DFT results

When InAl₂P₃ (#156) is calculated with GW (G0W0@PBE), the theoretical band gap is 1.91 eV.